First-principles data

| crystal | space group | case | functional | remark | result |
|---|---|---|---|---|---|
| fluorinated anatase TiO2(101) surface holding 5.2 bridging and 5.2 terminal F per nm² | - | O atom (bonded to H and C, and to Ti of the surface; donating an H bond to F) of intact adsorbed EtOH, adsorbate coverage of 0.86 per nm² | PBEsol ΔSCF on r2SCAN+rVV10 geometries | not checked against measurements | O 1s binding energy shift referenced to O bonded to H and C in gaseous ethanol 0.69 eV |
| amorphous InGaZnO4 (cooled at 3 K/ps) | - | O atom (neighbours Ga at 1.82 Å (which has 4 O), Ga at 2.07 Å (4 O), In at 2.12 Å (6 O); 3.53 Å from the defect) at an O vacancy holding one H (charge -1; as H on metal; the missing O was bonded to 1 In, 1 Ga and 2 Zn; nearest metals Zn at 1.3 Å, Ga at 1.9 Å, Zn at 1.9 Å, In at 2.6 Å and Ga at 3.2 Å) | r2SCAN ΔSCF | not checked against measurements; a learned potential made the glass; it may ionize in a larger cell; metals trap two of the electrons, and in HSE06 such forms are almost never as stable as charge +1; without the cell's charged background, about 0.2 eV higher per unit of positive charge | XPS chemical shift ΔEb of the O 1s level relative to its mean in the defect-free film -0.46 eV |
| amorphous In-Zn-O with In:Zn = 1:2 | - | O atom (neighbours Zn at 1.93 Å (which has 4 O), Zn at 1.97 Å (4 O), Zn at 1.97 Å (4 O), In at 2.20 Å (5 O); 2.74 Å from the defect) at an O vacancy (charge 0; the missing O was bonded to 2 In and 2 Zn; nearest metals Zn at 1.7 Å, In at 2.1 Å, In at 2.1 Å, Zn at 2.7 Å and Zn at 3.3 Å) | HSE06 ΔSCF on r2SCAN geometries | not checked against measurements; a learned potential made the glass; it may ionize in a larger cell | XPS chemical shift ΔEb of the O 1s level relative to its mean in the defect-free film 0.14 eV |
| amorphous 1:3:6 indium-gallium-zinc oxide | - | O atom (of a hydroxyl; neighbours Zn at 1.97 Å (which has 4 O), Zn at 2.07 Å (4 O), In at 2.34 Å (6 O); H at 0.993 Å; 0.99 Å from the defect) at interstitial H (charge +1; as a hydroxyl; nearest metals Zn at 2.3 Å, Zn at 2.4 Å, Zn at 2.5 Å, Zn at 2.6 Å and In at 2.8 Å) | LAK ΔSCF on r2SCAN geometries | a learned potential made the glass; includes a lasting rearrangement of the glass; without the cell's charged background, about 0.2 eV higher per unit of positive charge | XPS chemical shift ΔEb of the O 1s level relative to its mean in the defect-free film 1.42 eV |
| rhombohedral LaAlO3 | R-3c | N on O's site next to a vacancy of O, charge -1, atom: O with 2 Al at 1.88 to 1.92 Å and 4 La at 2.52 to 2.81 Å, 2.7 Å from the defect | PBEsol ΔSCF on r2SCAN geometries | such values missed their lab check | O 1s core-level shift relative to the perfect crystal -0.21 eV |
| amorphous 2:1:3 indium-gallium-zinc oxide | - | O atom (neighbours Zn at 1.99 Å (which has 4 O), Zn at 2.00 Å (4 O), In at 2.33 Å (6 O), In at 2.42 Å (6 O), In at 2.58 Å (6 O); 2.69 Å from the defect) at an O vacancy holding one H (charge -1; as H on metal; the missing O was bonded to 1 In and 3 Zn; nearest metals Zn at 2.0 Å, Zn at 2.2 Å, In at 2.2 Å, Zn at 2.4 Å and Zn at 3.2 Å) | HSE06 ΔSCF on r2SCAN geometries | not checked against measurements; a learned potential made the glass; it may ionize in a larger cell; metals trap two of the electrons, and in HSE06 such forms are almost never as stable as charge +1; without the cell's charged background, about 0.2 eV higher per unit of positive charge | XPS chemical shift ΔEb of the O 1s level relative to its mean in the defect-free film -0.38 eV |
| amorphous 3:1:1 indium-gallium-zinc oxide | - | O atom (neighbours Ga at 1.89 Å (which has 4 O), Zn at 2.08 Å (4 O), In at 2.15 Å (5 O), In at 2.18 Å (6 O); 2.64 Å from the defect) at an O vacancy holding one H (charge +1; as H on metal; the missing O was bonded to 2 In and 2 Zn; nearest metals Zn at 1.7 Å, Zn at 1.8 Å, In at 2.5 Å, In at 2.7 Å and Zn at 3.6 Å) | HSE06 ΔSCF on r2SCAN geometries | not checked against measurements; a learned potential made the glass; without the cell's charged background, about 0.2 eV higher per unit of positive charge | XPS chemical shift ΔEb of the O 1s level relative to its mean in the defect-free film 0.68 eV |
| a-Al2O3/a-SiO2 stack | - | O atom (bonded to 3 Al at 1.72 to 1.91 Å; 2.6 Å from the defect's centre; 5.3 Å into the amorphous Al2O3 from the interface) at an O vacancy (charge +2; 5.2 Å into the amorphous Al2O3 from the interface) in a stack | HSE06 ΔSCF | atoms' shifts narrowly missed their lab check; one small model of the interface; includes a wider rearrangement of the stack | ΔEB(O 1s) referenced to the average line position inside the a-Al2O3 layer without the defect 0.63 eV |
| a-HfO2/a-InGaZnO4 stack | - | added O atom (bonded to 1 O at 1.46 Å, 1 Hf at 2.10 Å and 1 Zn at 2.18 Å; 0.5 Å into the amorphous HfO2 from the interface) at interstitial O (charge 0; 0.5 Å into the amorphous HfO2 from the interface) in a stack | HSE06 ΔSCF | atoms' shifts narrowly missed their lab check; one small model of the interface | ΔEB(O 1s) referenced to the average line position inside the a-HfO2 layer without the defect 2.33 eV |
| α-quartz SiO2(0001) with 9.7 geminal silanols per nm² | - | O atom (in a molecule with no bond to the surface; bonded to H and C; donating an H bond to O) of intact adsorbed acetic acid, coverage 0.70 per nm² | PBEsol ΔSCF on r2SCAN+rVV10 geometries | not checked against measurements | change in oxygen 1s binding energy from that of oxygen bonded to hydrogen and carbon in AcOH vapor -0.33 eV |
| tetragonal strontium titanium trioxide | I4/mcm, no. 140 | Ni on the Ti site, charge 0, atom: O with 1 Ni at 1.91 Å, 1 Ti at 1.97 Å and 4 Sr at 2.67 to 2.77 Å, 1.9 Å from the defect | PBEsol ΔSCF on r2SCAN geometries | such values missed their lab check | O 1s binding energy shift with respect to the corresponding site in the pristine bulk 0.03 eV; O 1s core-level shift with respect to the site-averaged pristine bulk value 0.02 eV |
| orthorhombic Hf0.5Zr0.5O2(100) on amorphous SiO2 | - | O atom (bonded to 1 Si at 1.62 Å, 1 Hf at 2.14 Å and 1 Zr at 2.22 Å; 2.6 Å from the defect's centre; at the interface) at an O vacancy with added N (charge -1; 0.3 Å into the orthorhombic Hf0.5Zr0.5O2 from the interface) in a stack | PBEsol ΔSCF on HSE06 geometries | atoms' shifts narrowly missed their lab check; one small model of the interface; the alloy is an ordered stand-in | ΔBE O 1s vs. the mean reference line in pristine orthorhombic Hf0.5Zr0.5O2 0.17 eV; initial-state contribution to the O 1s core-level shift, referenced to the mean line in defect-free orthorhombic Hf0.5Zr0.5O2 -0.52 eV; final-state binding-energy shift ΔE_final of O 1s w.r.t. the interior average of defect-free o-phase Hf0.5Zr0.5O2 0.69 eV |
| a-HfO2/a-In2O3 stack | - | O atom (bonded to 1 H at 1.05 Å, 2 Hf at 2.15 Å and 1 In at 2.26 Å; bonded to the added H; 1.7 Å into the amorphous HfO2 from the interface) at Al on In's site with added H (charge +1; 1.0 Å into the amorphous HfO2 from the interface) in a stack | PBEsol ΔSCF on HSE06 geometries | atoms' shifts narrowly missed their lab check; one small model of the interface; includes this model's interface dipole | ΔEB(O 1s) referenced to the average line position inside the a-In2O3 layer without the defect 1.10 eV; initial-state term of the O 1s XPS chemical shift, measured from the mean peak position within the amorphous In2O3 layer of the model without the defect 0.27 eV; core-hole relaxation contribution to the O 1s chemical shift vs. the defect-free a-In2O3 interior average 0.83 eV |
| a-Al2O3/a-InGaZnO4 stack | - | O atom (bonded to 1 H at 0.99 Å, 1 Ga at 1.91 Å and 1 Zn at 1.98 Å; bonded to the added H; 1.5 Å into the amorphous InGaZnO4 from the interface) at Fe on Ga's site with added H (charge +1; spin moment 5 μB; 1.6 Å into the amorphous InGaZnO4 from the interface) in a stack | r2SCAN ΔSCF on HSE06 geometries | atoms' shifts narrowly missed their lab check; one small model of the interface; the mean of any spin-split line | defect-induced shift in the O 1s binding energy of the same atom 2.45 eV |
| amorphous Ga-Zn oxide (Ga:Zn = 1:1) | - | O atom (neighbours Zn at 1.88 Å (which has 4 O), Zn at 1.96 Å (4 O), Zn at 1.97 Å (4 O), Zn at 2.04 Å (3 O); 3.03 Å from the defect) at interstitial H (charge -1; as H on metal; nearest metals Zn at 1.6 Å, Ga at 2.1 Å, Ga at 2.4 Å, Zn at 3.0 Å and Zn at 3.1 Å) | LAK ΔSCF on r2SCAN geometries | not checked against measurements; a learned potential made the glass; usually not the lowest form at this charge; without the cell's charged background, about 0.2 eV higher per unit of positive charge | XPS chemical shift ΔEb of the O 1s level relative to its mean in the defect-free film -0.48 eV |
| simulation model 2 of a non-crystalline SiO2 layer over non-crystalline InGaZnO4 | - | O atom (bonded to 2 Si at 1.61 to 1.65 Å with an angle of 142°; 2.7 Å from the defect's centre; 1.0 Å into the amorphous SiO2 from the interface) at an O vacancy with added N (charge 0; spin moment 1 μB; 1.8 Å into the amorphous SiO2 from the interface) in a stack | PBEsol ΔSCF on HSE06 geometries | atoms' shifts narrowly missed their lab check; one small model of the interface; the mean of any spin-split line | defect-induced shift in the O 1s binding energy of the same atom -0.02 eV |
| clean a-Al2O3 slab | - | O atom (bonded to C, and to Al of the surface) of intact adsorbed acetic acid, adsorbate coverage of 0.90 per nm² | HSE06 ΔSCF on r2SCAN+rVV10 geometries | not checked against measurements; one small patch, and a learned potential made the glass; at best metastable, as a reacted form is lower | O 1s BE shift (reference: O attached to C in AcOH vapor) 1.21 eV |
| amorphous In-Ga-O with In:Ga = 2:1 | - | O atom (neighbours In at 2.09 Å (which has 6 O), In at 2.19 Å (6 O), In at 2.20 Å (6 O), In at 2.30 Å (5 O); 2.88 Å from the defect) at an O vacancy (charge +2; the missing O was bonded to 4 In; nearest metals In at 1.8 Å, In at 2.3 Å, In at 2.5 Å, In at 2.8 Å and Ga at 3.5 Å) | r2SCAN ΔSCF | not checked against measurements; a learned potential made the glass; includes a lasting rearrangement of the glass; without the cell's charged background, about 0.2 eV higher per unit of positive charge | XPS chemical shift ΔEb of the O 1s level relative to its mean in the defect-free film 0.26 eV |
| ZrO2/SiO2 on Si(001) | - | O atom (bonded to 2 Si at 1.61 to 1.65 Å with an angle of 148°; 2.2 Å from the defect's centre; 1.1 Å into the amorphous SiO2 from the Si/SiO2 interface at the channel's upper face) at an O vacancy (charge 0; 0.1 Å into the amorphous SiO2 from the Si/SiO2 interface at the channel's upper face) in a stack | HSE06 ΔSCF | atoms' shifts narrowly missed their lab check; one small model of the interface | defect-induced shift in the O 1s binding energy of the same atom -0.07 eV |
| amorphous In-Zn oxide (In:Zn = 1:1) | - | O atom (of a hydroxyl; neighbours In at 2.19 Å (which has 6 O), In at 2.22 Å (6 O); H at 0.974 Å; 0.97 Å from the defect) at interstitial H (charge -1; as a hydroxyl; nearest metals Zn at 2.6 Å, Zn at 2.6 Å, In at 2.7 Å, In at 2.7 Å and Zn at 3.0 Å) | LAK ΔSCF on r2SCAN geometries | a learned potential made the glass; it may ionize in a larger cell; metals trap two of the electrons, and in HSE06 such forms are almost never as stable as charge +1; includes a lasting rearrangement of the glass; without the cell's charged background, about 0.2 eV higher per unit of positive charge | XPS chemical shift ΔEb of the O 1s level relative to its mean in the defect-free film 1.00 eV |
| Al2O3 on Al0.25Ga0.75N(0001) | - | O atom (bonded to 3 Al at 1.74 to 1.90 Å; 2.2 Å from the defect's centre; 3.0 Å into the amorphous Al2O3 from the interface at the Ga face (0001) of Al0.25Ga0.75N) at an O vacancy (charge 0; 3.6 Å into the amorphous Al2O3 from the interface at the Ga face (0001) of Al0.25Ga0.75N) in a stack | HSE06 ΔSCF | atoms' shifts narrowly missed their lab check; one small model of the interface; the glass has partly ordered | ΔEB(O 1s) referenced to the average line position inside the a-Al2O3 layer without the defect -0.49 eV |
| amorphous ZrO2 between TiN(001) electrodes with 5.2 more O per nm² | - | O atom (bonded to 1 Ti at 1.97 Å and 2 Zr at 2.09 to 2.10 Å; 0.4 Å from the defect's centre; 2.0 Å into the amorphous ZrO2 from the electrode's outer plane) at an O vacancy (2.0 Å into the amorphous ZrO2 from the electrode's outer plane) in a stack | LAK ΔSCF on r2SCAN geometries | atoms' shifts narrowly missed their lab check; one small model of the interface; includes a wider rearrangement of the stack; atoms move off their sites; the defect has rebonded away from its first site; the shift's zero is unsure by a few tenths of an eV | O 1s core-level shift relative to the mean binding energy 3 to 5.5 Å from the metal in defect-free amorphous ZrO2 0.48 eV |
| amorphous Ga-Zn-O with Ga:Zn = 5:1 | - | O atom (neighbours Ga at 1.86 Å (which has 4 O), Ga at 1.89 Å (4 O), Ga at 1.98 Å (4 O); 1.81 Å from the defect) at an O vacancy (charge +2; the missing O was bonded to 3 Ga; nearest metals Ga at 1.8 Å, Ga at 2.4 Å, Ga at 2.6 Å, Ga at 2.9 Å and Ga at 3.3 Å) | r2SCAN ΔSCF | not checked against measurements; a learned potential made the glass; includes a lasting rearrangement of the glass; without the cell's charged background, about 0.2 eV higher per unit of positive charge | XPS chemical shift ΔEb of the O 1s level relative to its mean in the defect-free film 0.63 eV |
| 1L WS2 covered by amorphous HfO2 | - | O atom (bonded to 3 Hf at 2.07 to 2.23 Å; 0.0 Å from the defect's centre; 1.6 Å into the amorphous HfO2 from the interface) at an O dangling bond (backed by three Hf) (charge -1; 1.6 Å into the amorphous HfO2 from the interface) in a stack | r2SCAN ΔSCF on HSE06+D3(BJ) geometries | atoms' shifts narrowly missed their lab check; one small model of the interface | defect-induced shift in the O 1s binding energy of the same atom -2.44 eV |
| bixbyite diindium trioxide | - | complex of C on the O site and Mo on the In site, charge +1, on the In site with 6 O at 2.13 to 2.23 Å, atom: O with 1 Mo at 1.95 Å and 3 In at 2.26 to 2.38 Å, 2.0 Å from the defect | r2SCAN ΔSCF | such values missed their lab check | O 1s core-level shift relative to the perfect crystal 0.77 eV; initial-state O 1s binding-energy shift with respect to the pristine crystal 1.01 eV; final-state contribution to the O 1s core-level shift relative to the perfect crystal -0.24 eV |
| Ge(100)-(2×1) slab with one SH at the same end of every dimer in a row and one H at the opposite end | - | O atom (in ClMoO2; bonded to Mo; one of 2 alike) of the adsorbed product of the step S-H* + MoO2Cl2 → S-MoO2Cl* + HCl, adsorbate coverage of 0.78 per nm² | r2SCAN ΔSCF on r2SCAN+rVV10 geometries | not checked against measurements; the product may have lower forms; less sure, as electrons probably drifted into a level that the hole pulls down | O 1s BE shift (reference: O attached to Mo in MoO2Cl2 vapor) -2.85 eV; electronic relaxation part of the oxygen 1s XPS shift, referenced to O attached to Mo in MoO2Cl2 vapour -2.33 eV |
| adsorbate-free Rh(111) | - | O atom (bonded to H and C, and to Rh of the surface) of intact adsorbed tBuOH, adsorbate coverage of 1.01 per nm² | PBEsol ΔSCF on r2SCAN+rVV10 geometries | not checked against measurements | core-level O 1s binding-energy shift (relative to O bonded to H and C in gaseous tBuOH, after adding the adsorbate-free surface's work function) -0.50 eV |
| a-Al2O3/bixbyite In2O3(001) | - | O atom (bonded to 3 Al at 1.82 to 1.97 Å; 3.2 Å from the defect's centre; 2.3 Å into the amorphous Al2O3 from the interface) at an O vacancy with added Cl (charge +1; 2.1 Å into the amorphous Al2O3 from the interface) in a stack | r2SCAN ΔSCF on HSE06 geometries | atoms' shifts narrowly missed their lab check; one small model of the interface; includes a wider rearrangement of the stack; includes this model's interface dipole | core-level O 1s binding-energy shift (relative to the mean line inside the bixbyite In2O3 without the defect) 1.12 eV |
| HfO2/Ge(001) interface | - | O atom (bonded to 3 Hf at 2.05 to 2.20 Å; 3.4 Å from the defect's centre; 1.9 Å into the amorphous HfO2 from the interface) at a Ge dangling bond (backed by three Ge) (charge -1; 0.2 Å into the Ge from the interface) in a stack | HSE06 ΔSCF | atoms' shifts narrowly missed their lab check; one small model of the interface; includes a wider rearrangement of the stack | defect-induced shift in the O 1s binding energy of the same atom 0.16 eV |
| amorphous 1:3:2 indium-gallium-zinc oxide | - | O atom (neighbours Ga at 1.80 Å (which has 4 O), Ga at 1.86 Å (4 O), Zn at 2.05 Å (5 O); 3.01 Å from the defect) at an O vacancy (charge 0; the missing O was bonded to 1 In and 2 Ga; nearest metals Ga at 1.8 Å, In at 1.8 Å, Ga at 2.8 Å, Ga at 3.3 Å and Zn at 3.3 Å) | HSE06 ΔSCF on r2SCAN geometries | not checked against measurements; a learned potential made the glass | XPS chemical shift ΔEb of the O 1s level relative to its mean in the defect-free film -0.86 eV |
| SiO2 on Si(111) (model 2) | - | O atom (bonded to 2 Si at 1.61 to 1.63 Å with an angle of 142°; 3.0 Å from the defect's centre; 1.3 Å into the amorphous SiO2 from the interface) at a Si dangling bond (backed by three O) (charge 0; spin moment 1 μB; 1.2 Å into the amorphous SiO2 from the interface) in a stack | PBEsol ΔSCF on HSE06 geometries | atoms' shifts narrowly missed their lab check; one small model of the interface; the mean of any spin-split line | defect-induced shift in the O 1s binding energy of the same atom -0.01 eV |
| m-zirconium(IV) oxide | - | complex of Al on the Zr site and Ta on the Zr site, charge 0, atom: O with 1 Al at 2.02 Å, 1 Ta at 2.05 Å and 1 Zr at 2.15 Å, 2.0 Å from the defect | HSE06 ΔSCF on r2SCAN geometries | such values missed their lab check | O 1s binding energy shift with respect to the corresponding site in the pristine bulk 0.06 eV; O 1s core-level shift with respect to the site-averaged pristine bulk value -0.19 eV |